Calculated properties

| formula | symmetry | system | method | remark | result |
|---|---|---|---|---|---|
| Mo₂Sr₅N₇ | P1̄, no. 2 | (001) facet, outermost layer Mo, subsurface N | r²SCAN | - | mean of the two principal surface stresses (tension positive) -0.2 N/m |
| Ba₂SiSe₄ | P2₁/m, no. 11 | Se vacancy, Wyckoff 4f, x = 0.01, y = 0.51, z = 0.28 | DD-RSH-CAM | further charges may be stable | (+2/+1) CTL above the VBM 1.37 eV; (+2/+1) CTL below the CBM 2.45 eV; (+1/0) CTL above the VBM 1.50 eV; (+1/0) CTL below the CBM 2.32 eV |
| Ag₂TeO₃ (silver tellurite) | P2₁/c, no. 14 | Ag vacancy, 4e (0.26, 0.75, 0.89), μi from equilibrium with the host's decomposition phases | r2SCAN with HSE06 band edges | further charges may be stable | formation energy E_f of the defect with charge 0 for a Fermi level at the top of the valence band 1.10 eV; formation energy E_f of the defect with charge -1 for a Fermi level at the top of the valence band 1.71 eV |
| ordered TiGe₀.₅Si₀.₅ | Amm2, no. 38 | neutral Ge vacancy, Ge-rich chemical potentials | r²SCAN | - | unrelaxed defect formation energy 2.72 eV |